Calculations on Zn$_5$SSe$_3$Te (Imm2) (+1.5% biaxial strain in the (001) plane) with DFT-PBEsol yield an orientationally averaged effective hole mass (harmonic average) of 0.240 m_e, an E(ε) − E(0) of 2.323 meV per atom and an average in-plane normal stress (+ tensile, − compressive) of 1.148 GPa.
With DFT (LDA), we obtain for Mg$_3$Zn$_2$Cd$_3$Te$_8$ (magnesium zinc cadmium telluride) (Pm) an orientationally averaged effective hole mass (harmonic average) of 0.258 m_e.
With DFT-PBE, we obtain for Be$_2$YN$_2$Cl (P-6m2) (remark: doubtful) an orientationally averaged effective hole mass (harmonic average) of 1.220 m_e.
With DFT (LDA), we obtain for GaAl$_2$P$_3$ (gallium aluminum phosphide) (Cc) (+2.4% biaxial strain in the (010) plane) an orientationally averaged effective hole mass (harmonic average) of 0.278 m_e.
Calculations on HfO$_2$ (hafnium oxide) (Pca2$_1$) (+2% biaxial strain in the (001) plane) with DFT-PBEsol yield an orientationally averaged effective hole mass (harmonic average) of 1.892 m_e and an average in-plane normal stress (+ tensile, − compressive) of 8.855 GPa.
Calculations on Sn$_2$BiTaO$_6$ (tin bismuth tantalum oxide) (R-3) (on the lattice of Pb2BiTaO6) with DFT (LDA) yield an orientationally averaged effective hole mass (harmonic average) of 0.517 m_e.
Calculations on Cd$_4$P$_6$ICl (C2) with DFT-PBE yield an orientationally averaged effective hole mass (harmonic average) of 0.519 m_e.
With DFT (r2SCAN), we obtain for Na$_2$LaYO$_4$ (sodium lanthanum yttrium oxide) (C2/m) an orientationally averaged effective hole mass (harmonic average) of 1.525 m_e.
Calculations on ordered AlAs$_{0.25}$Sb$_{0.75}$ (I-42m) (+2.4% biaxial strain in the (001) plane, other dimensions held) with PBE+D3(BJ) yield an orientationally averaged effective hole mass (harmonic average) of 0.158 m_e.
Calculations on Ca$_2$TiSnO$_6$ (calcium titanium tin oxide) (Amm2) with DFT-PBE yield an orientationally averaged effective hole mass (harmonic average) of 1.528 m_e.
With DFT-PBE, we obtain for Cd$_2$ZnSeTe$_2$ (Imm2) an orientationally averaged effective hole mass (harmonic average) of 0.140 m_e.
With GLLB-SC, we obtain for GaAlS$_3$ (gallium aluminum sulfide) (Cc) (-0.75% biaxial strain in the (001) plane) (remark: doubtful) an orientationally averaged effective hole mass (harmonic average) of 1.113 m_e.
Calculations on trigonal Cd₆SeSTe₄ (No. 143) (uniaxial strain ε = -1.2% along [11̄00]) with DFT-PBE yield an orientationally averaged effective hole mass (harmonic average) of 0.162 m_e.
With DFT-PBE, we obtain for PbGe$_2$SiO$_8$ (Cmmm) an orientationally averaged effective hole mass (harmonic average) of 1.555 m_e.
With DFT (r2SCAN), we obtain for Sc$_4$Al$_3$N$_7$ (scandium aluminum nitride) (R-3m) (-4.5% biaxial strain in the (0001) plane) an orientationally averaged effective hole mass (harmonic average) of 0.525 m_e, an E(ε) − E(0) of 81.05 meV per atom and an average in-plane normal stress (+ tensile, − compressive) of -30.63 GPa.
With DFT-PBE, we obtain for Li2TaNbO6 (R-3) an orientationally averaged effective hole mass (harmonic average) of 1.832 m_e.
Calculations on In$_8$Te$_3$Se$_3$S$_2$ (Pm) with PBE+D3(BJ) yield an orientationally averaged effective hole mass (harmonic average) of 0.132 m_e.
Calculations on CsInSeTe (Fmmm) with DFT-PBE yield an orientationally averaged effective hole mass (harmonic average) of 0.574 m_e.
With vdW-DF-cx, we obtain for Sn$_2$HfZrO$_6$ (tin hafnium zirconium oxide) (P4/mmm) (remark: doubtful) an orientationally averaged effective hole mass (harmonic average) of 0.383 m_e.
Calculations on ordered Ge$_{0.5}$Si$_{0.5}$O$_2$ (C2/m) (at 6 GPa) with vdW-DF-cx yield an orientationally averaged effective hole mass (harmonic average) of 1.256 m_e.
Calculations on AuP$_2$SbSe$_6$ (C2) (on the lattice of AgP2SbSe6) with r2SCAN+rVV10 (remark: doubtful) yield an orientationally averaged effective hole mass (harmonic average) of 0.587 m_e.
Calculations on Li$_2$ThN$_2$ (lithium thorium nitride) (P-3) (at 6 GPa) with DFT-PBEsol yield an orientationally averaged effective hole mass (harmonic average) of 0.877 m_e.
With DFT (r2SCAN), we obtain for Al$_6$P$_2$As$_3$Sb (Cm) (+1.6% uniaxial strain along [001]) an orientationally averaged effective hole mass (harmonic average) of 0.321 m_e, an E(ε) − E(0) of 2.691 meV per atom and a uniaxial stress (tension positive) of 2.330 GPa.
Calculations on In$_6$AlP$_7$ (indium aluminum phosphide) (I-4m2) with DFT (LDA) yield an orientationally averaged effective hole mass (harmonic average) of 0.160 m_e.
Calculations on ScIn$_3$O$_6$ (scandium indium oxide) (R-3) with DFT-PBEsol (remark: doubtful) yield an orientationally averaged effective hole mass (harmonic average) of 2.292 m_e.
With DFT-PBE, we obtain for wurtzite AlP (P6$_3$mc) an orientationally averaged effective hole mass (harmonic average) of 0.439 m_e, a VRH shear modulus G of 45.44 GPa, a Young's modulus (Voigt–Reuss–Hill average) of 115.2 GPa, an elastic tensor component C$_{11}$ of 149.5 GPa and an elastic tensor component C$_{12}$ of 56.20 GPa.
Calculations on Al$_2$TaNbN$_4$O$_2$ (P1) (+2% biaxial strain in the (001) plane) with DFT-PBE (remark: doubtful) yield an orientationally averaged effective hole mass (harmonic average) of 2.646 m_e.
Calculations on InGaAl8P10 (Cm) (on the lattice of InGaAl8As10) with PBE+D3(BJ) yield an orientationally averaged effective hole mass (harmonic average) of 0.299 m_e.
Calculations on ordered Ge$_{0.25}$Si$_{0.75}$O$_2$ (C2) (+1.6% biaxial strain in the (001) plane) with WC yield an orientationally averaged effective hole mass (harmonic average) of 2.301 m_e.
With SCAN, we obtain for ordered Sc$_{0.25}$Al$_{0.75}$N (Cm) (remark: doubtful) an orientationally averaged effective hole mass (harmonic average) of 2.024 m_e.
Calculations on SiO$_2$ (P1) (-0.5% biaxial strain in the (001) plane) with DFT (LDA) (remark: doubtful) yield an orientationally averaged effective hole mass (harmonic average) of 4.716 m_e.
Calculations on ordered Hf$_{0.5}$Ti$_{0.5}$O$_2$ (C2/m) (+4.5% biaxial strain in the (001) plane, other dimensions held) with DFT (r2SCAN) (remark: doubtful) yield an orientationally averaged effective hole mass (harmonic average) of 3.683 m_e.